Computed values

Task: estimate the LAK + defect scattering theory result for a nitrogen interstitial defect paired with a hafnium vacancy in Al₃Hf in I4/mmm, tetragonal (D022 structure) (remark: not checked against measurements).
Answer: residual resistivity in the dilute limit (averaged over directions) 34.9 μΩ cm per at.%

Q: What does DFT (r2SCAN) give for a regular Si-O bond near the interface of SiO₂ on Si₀.₇₅Ge₀.₂₅(001) strained to Si (0.8 Å into the amorphous SiO2 from interface 1, total charge 0, reaction: Si-O + H2O → Si-OH + H-O) (remark: one path at one site in one model; the bonds that change differ from those named; not checked against measurements)?
A: The energy of the initial state relative to the neutral site alone and H2O in the gas is -0.21 eV, the energy of the transition state relative to the neutral site alone and H2O in the gas is 1.87 eV and the energy of the final state relative to the neutral site alone and H2O in the gas is 1.36 eV.

Q: What does hybrid DFT (HSE06) give for the F-decorated V_O near the interface of SiO₂ on Si₀.₅Ge₀.₅(001) strained to match Si (0.3 Å into the Si0.5Ge0.5 from interface 1) (remark: one site in one model; this method missed its lab check)?
A: The transition level above valence band of Si0.5Ge0.5 (+1/-1) is 0.43 eV.

Task: estimate the r2SCAN on HSE06 geometries result for a substitutional magnesium impurity at the hafnium site paired with a copper interstitial defect in monoclinic HfO₂ in P2₁/c, monoclinic (charge +2, spin 1/2, about C1 symmetry, nucleus: Mg with 7 O at 2.02 to 2.44 Å and 1 Cu at 2.49 Å, part of the defect, 2.15 Å from the atom with the most spin) (remark: the isotropic part lacks core polarization).
Answer: isotropic ²⁵Mg hyperfine coupling a 2.08 MHz and axial ²⁵Mg hyperfine coupling b (A∥ = a + 2b) -0.26 MHz